Formula, Space group, System, Theory, Remark, Result
hexagonal lanthanum oxide, P-3m1, "germanium substitutional on lanthanum complexed with a germanium substitutional on lanthanum, charge -1, spin 1/2, about C1 symmetry, nucleus: La with 7 O at 2.30 to 2.93 Å, 3.82 Å from the atom with the most spin", r2SCAN on HSE06 geometries, this charge is never the stable one, N↑ − N↓ in the atom's Voronoi cell 0.007 electrons
AlAs (aluminum arsenide), -, "manganese substitutional on aluminum, ground-state configuration in each charge state", DD-r2SCAN, not checked against measurements, "lowest principal value of the elastic dipole tensor for q = +1, EF = E_VBM (positive = expansive) -1.0 eV; middle eigenvalue of the elastic dipole tensor, charge state +1, EF at the valence band maximum (positive for lattice expansion) -0.2 eV; largest elastic dipole eigenvalue at charge +1, Fermi energy at the valence-band maximum (positive if the lattice expands) 5.6 eV"
AlN(0001) slab with a mixed top termination of 75% Al–OH and 25% Al–H2O, -, "surface O atom (bonded to 2 H and Al; donating an H bond to Cl, donating an H bond to O; level with the adsorbate-free surface's top heavy atom) beside intact adsorbed BCl3, coverage 1.00 × 10¹⁴ cm⁻²", r2SCAN ΔSCF on r2SCAN+rVV10 geometries, "its lab check passed, but had no case like this; the slab has an unscreened polarization field; the surface is metastable, as it has a lower form; the slab's own field lowers the top's lines by roughly 0.55 eV against the substrate's; a bond of the surface opens", BE(O 1s) relative to E_vac of the surface prior to adsorption (single-line experimental calibration) 538.17 eV
Si–O bond cleavage in Si(OH)2F-OH by H2O in the aqueous phase, -, "extra explicit H2O: 3, medium: pure water, mechanism: associative", B3LYP-D4/C-PCM, this method missed its lab check, increase in Gibbs energy at 25 °C across the pair of points setting the barrier in ωB97M-V 54.7 kJ/mol
excess Ir atom in non-crystalline La2Hf2O7, -, "charge state 0, averaged over cells", DD-PBE0 on r2SCAN geometries, not checked against measurements; a learned potential made the glass, activation barrier for moving 10 Å from the ground-state site 2.13 eV
Q³ α-cristobalite SiO2(101) surface (4.9 SiOH nm⁻²), -, "band of the O-H stretch of weakly hydrogen-bonded OH bonded to Si (the higher in wavenumber of 2 such; 2 modes per cell) at the reacting site before the step Hf-O-H* + HfCl4 → Hf-O-HfCl3* + HCl (earlier: HfCl4 binds at O-H and loses Cl as HCl, then H2O replaces the grafted group's Cl with OH, releasing HCl (three times)), computational cell 1.6 nm² in area", rev-vdW-DF2, not checked against measurements, out-of-plane IR intensity per cell 16 km/mol
bulk body-centred tetragonal (P42/mnm) ZnO, -, -, one-shot HSE06 on r2SCAN+rVV10 orbitals and geometries, not checked against measurements, relative energy (bulk P63mc wurtzite taken as zero) 50.7 meV per cation
non-crystalline In-Ga oxide of metal composition In:Ga = 1:5, -, "O atom (bonded to 1 In and 2 Ga; 2.63 Å from the defect) at interstitial H (charge +1; as a hydroxyl; nearest metals Ga at 2.3 Å, Ga at 2.5 Å, Ga at 2.5 Å, Ga at 2.7 Å and Ga at 3.2 Å)", HSE06 on r2SCAN geometries, such values missed their lab check; a learned potential made the glass, C_Q(¹⁷O) 5.83 MHz